Simulation summary

Formula & Symmetry & System & Theory & Remark & Result \\
\hline
additional beryllium atom in the amorphous W$_{50}$Si$_{20}$N$_{30}$ matrix & - & relaxation started from the biggest holes in the network, averaged over sites & r²SCAN & a learned potential made the glass & magnetic moment of Be at the saddle point of the jump with the lowest migration barrier 0 μ_B; nearest-neighbour distance of Be at the saddle point of the lowest-barrier hop 1.93 Å \\
trigonal intermetallic Ni$_{2}$Al$_{3}$ & P$\bar{3}$m1 & vacancy-mediated migration of Be, substitutional on the Ni site, paired with V_Ni & r²SCAN & - & Be magnetic moment in the lowest-energy configuration 0 μ_B; relaxation volume in the lowest-energy state -1.8 Å³; minimum Be-Al distance in the ground state 2.38 Å; minimum Be-Ni distance in the ground state 2.60 Å \\
Be on Ta's site in amorphous Ta40W35Si25 & - & mean over sites & r²SCAN & a learned potential made the glass & atomic magnetic moment of Be 0 μ_B; d$_{NN}$ of Be 2.34 Å \\